[r2SCAN] Al4AsPSb2 (space group Cm) (remark: doubtful: it includes the strain energy of another functional's geometry): energy of mixing from Al2AsSb and Al2PSb in the Cm structure = 1.526 meV/atom